{"compound": "S diffusion along the Σ5 (310)[001] symmetric tilt grain boundary in bcc Mo", "method": "DFT (r2SCAN)", "remark": "this method missed its lab check", "segregation energy relative to the most stable site in bulk Mo (negative = favourable) [eV]": -2.25}